ordered Cd0.75Zn0.25S (R3m), (11-20) surface plane, film 10.1 angstroms in thickness by DFT-PBEsol → electron affinity 4.3 eV
SrTiF6 (Fm-3m), (001) surface, 12.8 Å film by DFT-PBEsol → electron affinity 4.3 eV
HgF2 (Fm-3m), (110) surface, 3.9 Å film by BEEF-vdW → electron affinity 6.2 eV
KNa2P (Pmmn), (010) surface plane, film 12.8 angstroms in thickness by DFT (r2SCAN) → electron affinity 1.9 eV